Simulation summary

At the PET-OMat-S (machine-learned potential) level, monoclinic Co2Ni2In2BiSb [Pm, #6] (superlattice with 2/2 periodicity) shows a formation energy per atom of 0.02 eV per atom.

According to DFT-PBEsol, orthorhombic TiSnS4 [Imma, #74] (superlattice with 1/1 periodicity) has a formation energy per atom of -0.83 eV per atom.

At the DFT-PBEsol level, monoclinic Hf2Ti2Te3Se3 [Pm, #6] (superlattice with 1/1 periodicity) shows a formation energy per atom of -1.00 eV per atom.

According to DFT-PBEsol, rhombohedral RbAlBiH [R3m, #160] has a formation energy per atom of -0.24 eV per atom.

According to DFT-r2SCAN, monoclinic LiAuP2 [Cc, #9] (remark: doubtful: it includes the strain energy of another functional's geometry) has a formation energy per atom of -0.40 eV per atom.

According to DFT-HSE06, ZrTaV4 [F-43m] (1 + 1 superlattice) has a formation energy per atom of 0.01 eV per atom.

At the PET-OMAD-S (machine-learned potential) level, orthorhombic ordered TaMo1.5W1.5 [Pmmm, #47] (superlattice with 1/1 periodicity) shows a formation energy per atom of -0.09 eV per atom.

At the DFT-PBEsol level, trigonal Ba2AlGaSn2H2 [P3m1, #156] (superlattice with 2/2 periodicity) shows a formation energy per atom of -0.55 eV per atom.

At the PET-OMAD-S (machine-learned potential) level, orthorhombic Ca2Pt2Zn [Immm, #71] shows a formation energy per atom of -0.85 eV per atom.

According to mBEEF, tetragonal Sc2Ni8ZnAu [P-4m2, #115] (superlattice with 1/1 periodicity) (remark: doubtful: it includes the strain energy of another functional's geometry) has a formation energy per atom of -0.43 eV per atom.

According to DFT-HSE06, cubic Hf6PtPd [Pm-3, #200] has a formation energy per atom of -0.40 eV per atom.

At the rSCAN level, orthorhombic VPdPt [Pmmn, #59] (superlattice with 2/2 periodicity) (remark: doubtful: it includes the strain energy of another functional's geometry) shows a formation energy per atom of -0.45 eV per atom.